Relaxed structures from a DFT study of Se on As's site at the Ga core of the 90° Shockley partial in GaAs (F-43m)

They can include metastable forms and reference structures, such as a clean host or a free molecule. Learned potentials proposed many of the starting structures, and made any amorphous part.

The defect in the dipole's cell (As287Ga288Se, charge -1), relaxed in r2SCAN:
576
Lattice="19.6274 -19.6999 0.0151 21.968 19.6999 -0.0305 0 0 16.0337" pbc="T T T"
Ga 22.714 -15.991 0.011
As 15.672 -13.535 0.009
As 22.619 -13.535 0.011
Ga 17.991 -12.713 0.012
Ga 24.9 -12.673 0.005
As 10.972 -10.268 0.018
As 17.963 -10.253 0.011
As 24.877 -10.232 0.007
Ga 20.283 -9.435 0.011
As 20.319 -6.979 0.014
As 27.202 -6.983 0.009
Ga 22.637 -6.152 0.011
Ga 29.504 -6.183 0.023
Ga 8.59 -6.126 0.013
Ga 15.696 -6.147 0.007
As 8.496 -3.666 0.012
As 15.823 -3.687 0.003
As 22.75 -3.698 0.017
As 29.55 -3.741 0.022
Ga 3.806 -2.866 0.011
Ga 18.189 -2.873 0.011
Ga 25.067 -2.86 0.003
As 18.522 -0.428 0.012
As 25.376 -0.418 0.004
Ga 1.115 0.418 0.022
Ga 20.849 0.419 0
As 28.132 2.816 0.001
As 35.437 2.816 -0.002
As 21.141 2.868 0.006
Ga 23.479 3.699 0.005
Ga 37.74 3.705 -0.017
Ga 16.656 3.759 0.002
As 30.588 6.072 0.018
As 16.715 6.189 0.005
As 23.583 6.158 0.004
Ga 32.921 6.932 -0.01
Ga 19.011 6.994 0
Ga 25.915 6.972 0.008
As 12.131 9.425 -0.016
As 19.025 9.438 -0.001
As 25.945 9.436 -0.001
Ga 14.431 10.216 0.018
Ga 21.323 10.264 -0.007
Ga 28.272 10.252 0.005
As 14.405 12.649 0.048
As 21.281 12.717 -0.015
As 28.243 12.72 -0.01
Ga 16.689 13.47 -0.016
Ga 23.582 13.542 -0.016
As 23.474 15.997 -0.026
Ga 18.852 16.796 -0.022
As 3.455 -0.414 0.078
Ga 7.891 0.414 0.051
Ga 30.542 3.565 0.05
Ga 31.86 -3.027 0.172
Ga 13.954 0.632 0.246
As 32.375 -0.636 0.634
Ga 11.675 0.693 1.152
As 34.684 -0.613 1.711
As 12.233 -3.559 1.853
As 28.704 -0.455 1.949
As 10.965 2.938 1.905
Ga 8.699 7.017 1.949
As 16.979 -16.819 2.006
Ga 19.278 -15.985 2.015
As 19.165 -13.532 2.013
As 26.043 -13.504 1.995
Ga 14.457 -12.757 2.014
Ga 21.469 -12.712 2.013
As 14.458 -10.269 2.01
As 21.436 -10.258 2.012
As 28.305 -10.255 1.994
Ga 30.615 -9.499 2.004
Ga 9.811 -9.404 2.025
Ga 16.793 -9.441 2.018
Ga 23.738 -9.428 2.013
As 30.605 -7.077 2.01
As 16.834 -6.971 2.025
As 23.767 -6.978 2.014
As 9.822 -6.904 2.014
Ga 19.173 -6.158 2.021
Ga 26.074 -6.163 2.009
Ga 12.168 -6.06 1.952
As 5.02 -3.673 2.024
As 19.296 -3.698 2.029
As 26.16 -3.712 2.008
Ga 35.099 -3.024 1.984
Ga 21.635 -2.862 2.019
Ga 28.469 -2.913 2.019
Ga 7.334 -2.796 2.048
Ga 14.686 -2.825 1.994
As 21.919 -0.412 2.026
Ga 17.505 0.415 2.046
Ga 24.259 0.429 1.992
Ga 39.303 0.43 1.978
As 4.234 2.876 2.002
As 17.719 2.869 2.009
As 24.62 2.873 2.013
Ga 34.135 3.554 1.992
Ga 20.027 3.698 2.014
Ga 27 3.669 2.01
Ga 6.487 3.757 1.965
Ga 13.208 3.837 1.96
As 27.079 6.141 2.012
As 34.089 6.062 1.988
As 20.13 6.153 2.007
As 13.268 6.25 2.001
Ga 29.432 6.928 2.027
Ga 15.579 6.988 2.008
Ga 22.441 6.984 2.007
As 15.583 9.419 2.017
As 22.473 9.443 2.001
As 29.459 9.422 2.008
Ga 17.874 10.241 2.005
Ga 24.787 10.269 2.001
As 17.836 12.684 1.998
As 24.76 12.731 1.993
Ga 20.119 13.521 1.992
Ga 27.076 13.565 1.996
As 20.014 15.972 1.978
Ga 22.289 16.814 1.979
As 21.984 19.272 1.99
Ga 32.894 -6.3 2.097
As 15.201 -0.408 2.064
Ga 4.638 0.429 2.067
As 31.686 2.746 2.103
As 32.854 -3.877 2.199
As 7.025 -0.343 2.19
Ga 30.979 0.363 2.373
Se 11.779 -0.377 3.641
Ga 35.698 0.401 3.832
Ga 11.147 -2.868 3.931
As 38.09 -0.431 3.901
Ga 27.641 0.388 3.943
Ga 9.85 3.808 3.946
As 9.846 6.235 3.946
As 20.436 -16.823 4.019
Ga 22.723 -15.99 4.024
As 15.669 -13.548 4.013
As 22.614 -13.541 4.018
Ga 17.99 -12.723 4.016
Ga 24.903 -12.716 4.013
As 10.975 -10.27 4.024
As 17.966 -10.262 4.017
As 24.863 -10.273 4.015
Ga 27.158 -9.472 4.004
Ga 13.297 -9.4 4.007
Ga 20.285 -9.442 4.017
As 20.324 -6.985 4.019
As 27.156 -7.042 4.013
As 13.318 -6.904 3.988
Ga 29.466 -6.327 4.014
Ga 22.64 -6.153 4.017
Ga 15.677 -6.121 4.028
Ga 8.666 -6.025 4.027
As 29.449 -3.917 4.006
As 36.237 -3.767 4.007
As 15.777 -3.651 4.041
As 22.756 -3.7 4.018
As 8.668 -3.502 4.033
Ga 3.784 -2.877 4.019
Ga 18.162 -2.855 4.033
Ga 25.073 -2.874 4.012
As 3.451 -0.422 4.024
As 25.328 -0.421 4.009
Ga 1.133 0.423 4.002
As 28.138 2.822 4.036
As 35.409 2.847 3.977
As 14.282 2.912 3.962
As 21.148 2.872 4.021
As 7.574 2.992 3.997
Ga 16.599 3.691 4.008
Ga 23.484 3.706 4.015
Ga 37.742 3.69 3.971
As 16.685 6.139 4.011
As 23.593 6.168 4.012
Ga 32.931 6.931 4.002
Ga 12.136 7.024 4.007
Ga 18.988 6.962 4.011
Ga 25.925 6.989 4.01
As 12.128 9.447 4.012
As 19.014 9.412 4.005
As 25.966 9.46 4.004
Ga 14.442 10.192 4.03
Ga 21.312 10.248 4.006
Ga 28.299 10.294 4.004
As 21.275 12.703 3.997
As 28.3 12.782 3.996
Ga 16.689 13.485 4.005
Ga 23.574 13.53 3.995
As 23.46 15.984 3.986
Ga 18.852 16.817 3.968
As 18.498 -0.41 4.098
Ga 20.844 0.422 4.056
Ga 14.141 0.46 4.059
Ga 30.565 3.591 4.106
As 30.589 6.086 4.058
As 14.427 12.615 4.057
Ga 31.668 -3.053 4.2
Ga 8.055 0.599 4.263
As 31.14 -0.648 4.697
Ga 10.261 0.601 5.377
As 28.87 -0.617 5.8
As 34.805 -0.482 5.877
Ga 39.241 0.414 5.928
As 10.952 2.917 5.911
As 16.951 -16.828 6.012
Ga 19.261 -15.999 6.02
As 19.154 -13.542 6.024
As 26.041 -13.502 6.029
Ga 14.499 -12.711 6.018
Ga 21.461 -12.722 6.024
As 21.428 -10.266 6.024
As 28.307 -10.257 6.008
As 14.48 -10.239 6.008
Ga 30.609 -9.475 6.034
Ga 9.813 -9.405 6.029
Ga 16.811 -9.429 6.02
Ga 23.73 -9.439 6.018
As 30.602 -7.051 6.041
As 16.852 -6.967 6.018
As 23.756 -6.991 6.023
As 9.822 -6.908 6.032
Ga 19.188 -6.155 6.023
Ga 26.063 -6.195 6.022
Ga 12.167 -6.067 6.012
As 26.128 -3.75 6.025
As 4.997 -3.702 6.016
As 19.316 -3.7 6.023
As 12.226 -3.565 6.029
Ga 28.433 -3.021 5.999
Ga 21.656 -2.865 6.028
Ga 35.078 -2.944 5.992
Ga 7.295 -2.81 6.032
As 21.976 -0.418 6.039
Ga 24.3 0.433 6.032
As 4.229 2.881 6.017
As 17.694 2.866 6.024
As 24.617 2.88 6.024
Ga 13.238 3.732 5.994
Ga 20.017 3.689 6.021
Ga 26.98 3.69 6.015
Ga 34.226 3.674 6.022
Ga 6.491 3.759 6.026
As 20.123 6.147 6.018
As 34.149 6.143 6.004
As 13.253 6.174 6
As 27.074 6.156 6.019
Ga 8.705 7.008 5.97
Ga 15.561 6.953 6.017
Ga 22.437 6.976 6.016
Ga 29.419 6.968 6.035
As 15.581 9.387 6.025
As 22.469 9.434 6.01
As 29.452 9.448 6.016
Ga 17.871 10.223 6.008
Ga 24.785 10.256 6.009
As 17.841 12.668 5.999
As 24.751 12.715 6
Ga 20.117 13.529 5.996
Ga 27.065 13.543 5.998
As 20.008 15.986 5.979
Ga 22.287 16.826 5.986
As 21.976 19.285 5.965
Ga 32.903 -6.297 6.067
As 32.87 -3.871 6.122
Ga 14.644 -2.786 6.061
As 6.762 -0.395 6.093
Ga 4.475 0.42 6.056
Ga 17.32 0.424 6.093
As 31.902 2.811 6.113
As 14.91 -0.332 6.217
Ga 32.561 0.417 6.349
As 10.2 -0.399 7.668
Ga 10.803 -2.79 7.938
Ga 35.906 0.362 7.88
Ga 9.87 3.773 7.935
As 20.424 -16.825 8.028
Ga 22.712 -15.993 8.031
As 15.671 -13.539 8.027
As 22.618 -13.536 8.028
Ga 17.99 -12.715 8.031
Ga 24.899 -12.674 8.021
As 10.978 -10.258 8.037
As 17.965 -10.252 8.03
As 24.876 -10.233 8.023
Ga 13.308 -9.422 8.016
Ga 20.286 -9.434 8.03
Ga 27.18 -9.428 8.013
As 20.325 -6.975 8.033
As 27.201 -6.985 8.027
As 13.351 -6.944 7.996
Ga 29.507 -6.192 8.044
Ga 8.589 -6.127 8.038
Ga 15.701 -6.142 8.023
Ga 22.645 -6.148 8.032
As 36.229 -3.789 7.985
As 8.495 -3.667 8.042
As 15.828 -3.683 8.021
As 22.77 -3.691 8.035
As 29.559 -3.744 8.039
Ga 3.805 -2.865 8.032
Ga 18.194 -2.869 8.031
Ga 25.098 -2.862 8.036
As 18.534 -0.425 8.034
As 25.504 -0.42 7.969
As 38.222 -0.438 7.965
Ga 1.108 0.416 8.034
Ga 20.867 0.418 8.031
Ga 27.904 0.41 7.968
As 35.433 2.811 8.006
As 7.626 2.884 8.006
As 21.144 2.869 8.028
As 28.185 2.855 7.994
As 14.363 3.006 8.022
Ga 23.481 3.7 8.03
Ga 37.738 3.697 8.001
Ga 16.647 3.758 8.03
As 30.597 6.109 8.028
As 9.839 6.206 7.966
As 16.712 6.188 8.028
As 23.584 6.158 8.024
Ga 32.936 6.947 8.012
Ga 12.133 6.996 8.004
Ga 19.007 6.996 8.021
Ga 25.917 6.968 8.028
As 12.127 9.423 8.014
As 19.023 9.44 8.019
As 25.946 9.432 8.018
Ga 14.437 10.187 8.026
Ga 21.321 10.267 8.012
Ga 28.271 10.253 8.025
As 14.419 12.611 8.044
As 21.28 12.72 8.004
As 28.242 12.72 8.011
Ga 16.688 13.471 7.995
Ga 23.581 13.544 8.004
As 23.473 15.999 7.992
Ga 18.848 16.8 7.985
As 3.454 -0.413 8.091
Ga 7.905 0.407 8.081
Ga 30.59 3.622 8.072
Ga 31.878 -3.029 8.176
Ga 13.877 0.631 8.309
As 32.405 -0.634 8.564
Ga 11.64 0.62 9.342
As 34.697 -0.615 9.759
As 12.237 -3.574 9.88
As 10.966 2.938 9.922
As 16.969 -16.823 10.027
Ga 19.27 -15.988 10.034
As 19.163 -13.533 10.032
As 26.042 -13.499 10.011
Ga 14.458 -12.755 10.033
Ga 21.468 -12.711 10.031
As 14.461 -10.267 10.028
As 21.439 -10.256 10.031
As 28.302 -10.251 10.013
Ga 30.605 -9.482 10.031
Ga 9.813 -9.401 10.047
Ga 16.795 -9.436 10.035
Ga 23.742 -9.422 10.032
As 30.597 -7.058 10.045
As 16.839 -6.965 10.042
As 23.777 -6.972 10.034
As 9.824 -6.904 10.035
Ga 19.179 -6.152 10.039
Ga 26.085 -6.151 10.033
Ga 12.171 -6.059 9.967
As 5.021 -3.671 10.044
As 19.311 -3.692 10.046
As 26.19 -3.7 10.04
Ga 35.091 -3.031 10.001
Ga 21.657 -2.856 10.041
Ga 14.68 -2.809 10.004
As 28.787 -0.451 10.047
As 21.996 -0.411 10.03
Ga 24.377 0.414 10.013
Ga 39.275 0.422 9.99
As 4.233 2.876 10.018
As 17.719 2.869 10.03
As 24.645 2.867 10.023
Ga 34.129 3.547 10.011
Ga 20.025 3.7 10.033
Ga 27.024 3.651 10.041
Ga 6.483 3.763 9.984
Ga 13.208 3.832 9.994
As 27.091 6.128 10.024
As 34.095 6.06 10.006
As 13.269 6.247 10.025
As 20.129 6.155 10.025
Ga 8.699 7.02 9.967
Ga 15.576 6.99 10.032
Ga 22.44 6.985 10.027
As 15.581 9.421 10.04
As 22.472 9.444 10.019
As 29.46 9.425 10.027
Ga 17.869 10.248 10.022
Ga 24.787 10.269 10.019
As 17.829 12.692 10.016
As 24.759 12.731 10.011
Ga 20.113 13.527 10.008
Ga 27.075 13.566 10.018
As 20.004 15.977 9.993
Ga 22.28 16.817 9.993
As 21.967 19.274 9.996
Ga 32.905 -6.343 10.078
Ga 28.507 -2.903 10.057
Ga 7.337 -2.793 10.086
As 15.208 -0.4 10.081
Ga 4.643 0.428 10.083
Ga 17.498 0.413 10.059
As 31.689 2.77 10.099
Ga 29.439 6.932 10.051
As 32.875 -3.949 10.164
As 7.029 -0.338 10.22
Ga 31.066 0.367 10.32
As 11.754 -0.365 11.659
Ga 11.179 -2.752 11.936
As 38.103 -0.429 11.94
Ga 35.684 0.362 11.895
Ga 9.85 3.815 11.948
As 20.434 -16.821 12.035
Ga 22.723 -15.987 12.04
As 15.663 -13.556 12.032
As 22.619 -13.535 12.035
Ga 17.984 -12.725 12.034
Ga 24.908 -12.702 12.03
As 10.978 -10.274 12.043
As 17.965 -10.262 12.034
As 24.875 -10.255 12.033
Ga 13.297 -9.398 12.024
Ga 20.286 -9.439 12.035
Ga 27.171 -9.439 12.023
As 20.33 -6.981 12.037
As 27.185 -7.002 12.037
As 13.319 -6.904 12.005
Ga 29.485 -6.213 12.046
Ga 15.675 -6.115 12.042
Ga 22.648 -6.145 12.038
Ga 8.667 -6.009 12.044
As 36.229 -3.756 12.034
As 22.778 -3.693 12.039
As 8.694 -3.497 12.049
Ga 3.778 -2.877 12.034
Ga 18.16 -2.853 12.044
As 3.443 -0.421 12.034
As 25.431 -0.417 12.047
Ga 1.123 0.422 12.012
Ga 20.87 0.418 12.05
As 35.388 2.821 12.002
As 14.285 2.874 11.977
As 21.158 2.869 12.029
As 7.569 3.005 12.011
Ga 16.584 3.687 12.024
Ga 23.496 3.696 12.03
Ga 37.717 3.677 11.993
As 16.683 6.139 12.031
As 9.845 6.242 11.964
As 23.598 6.161 12.023
Ga 32.934 6.925 12.022
Ga 12.134 7.033 12.024
Ga 18.984 6.965 12.027
Ga 25.931 6.981 12.023
As 19.01 9.415 12.022
As 12.128 9.456 12.03
As 25.969 9.454 12.018
Ga 21.309 10.251 12.022
Ga 28.3 10.293 12.024
As 21.269 12.706 12.013
As 28.303 12.781 12.014
Ga 16.681 13.5 12.024
Ga 23.569 13.532 12.011
As 23.453 15.986 12
Ga 18.847 16.825 11.989
As 29.506 -3.789 12.077
As 15.774 -3.647 12.052
Ga 31.774 -2.984 12.137
Ga 25.104 -2.858 12.054
As 32.281 -0.649 12.091
As 18.52 -0.41 12.097
Ga 14.05 0.404 12.064
As 28.154 2.818 12.066
Ga 30.562 3.584 12.123
As 30.595 6.082 12.075
Ga 14.44 10.207 12.052
As 14.419 12.628 12.077
Ga 27.802 0.352 12.159
Ga 8.06 0.617 12.304
Ga 10.3 0.61 13.334
As 10.939 2.927 13.926
As 16.949 -16.831 14.03
Ga 19.257 -15.998 14.036
As 19.156 -13.54 14.04
As 26.042 -13.493 14.047
Ga 14.484 -12.724 14.035
Ga 21.463 -12.716 14.04
As 21.434 -10.26 14.041
As 14.472 -10.247 14.026
As 28.311 -10.246 14.025
Ga 30.609 -9.452 14.044
Ga 9.812 -9.406 14.044
Ga 16.804 -9.433 14.036
Ga 23.738 -9.424 14.035
As 16.846 -6.97 14.033
As 23.773 -6.974 14.042
As 9.823 -6.909 14.044
Ga 19.182 -6.156 14.038
Ga 26.081 -6.151 14.042
Ga 12.167 -6.061 14.027
As 4.996 -3.702 14.029
As 19.31 -3.701 14.035
As 12.224 -3.569 14.026
Ga 21.651 -2.866 14.038
Ga 35.088 -2.91 14.031
Ga 7.297 -2.812 14.026
As 34.826 -0.462 13.997
As 21.969 -0.42 14.044
Ga 24.296 0.422 14.031
Ga 39.26 0.411 13.951
As 4.229 2.882 14.032
As 17.699 2.864 14.032
As 24.623 2.873 14.039
Ga 34.188 3.629 14.042
Ga 13.229 3.725 13.983
Ga 20.021 3.687 14.029
Ga 26.989 3.692 14.044
Ga 6.488 3.768 14.036
As 20.126 6.146 14.029
As 34.135 6.113 14.025
As 13.256 6.171 14.01
As 27.074 6.157 14.037
Ga 8.706 7.017 13.984
Ga 15.557 6.965 14.034
Ga 22.44 6.973 14.027
As 22.469 9.432 14.023
As 29.454 9.439 14.034
Ga 17.869 10.228 14.025
Ga 24.784 10.254 14.021
As 17.835 12.671 14.016
As 24.75 12.714 14.013
Ga 20.113 13.531 14.014
Ga 27.063 13.543 14.01
As 20.004 15.985 13.999
Ga 22.283 16.825 14.004
As 21.989 19.286 13.989
As 30.606 -7.026 14.054
Ga 32.902 -6.255 14.092
As 32.871 -3.835 14.137
As 26.188 -3.708 14.057
Ga 14.636 -2.79 14.078
Ga 28.471 -2.803 14.06
As 29.077 -0.459 14.065
As 6.746 -0.4 14.107
Ga 4.466 0.42 14.07
Ga 17.335 0.421 14.091
As 31.856 2.758 14.128
Ga 29.422 6.955 14.055
As 15.575 9.402 14.051
As 14.943 -0.34 14.203
Ga 32.396 0.318 14.286
As 10.173 -0.398 15.643
Ga 10.802 -2.782 15.923
Ga 27.738 0.356 15.889
Ga 35.968 0.386 15.921
Ga 9.866 3.781 15.941
As 20.426 -16.824 16.043
Ga 13.301 -9.427 16.034
Ga 27.181 -9.425 16.029
As 13.345 -6.945 16.013
As 36.234 -3.796 16.01
As 38.26 -0.439 16.003
As 7.624 2.889 16.017
As 14.367 3.018 16.023
As 9.841 6.212 15.983
Ga 12.136 6.998 16.008
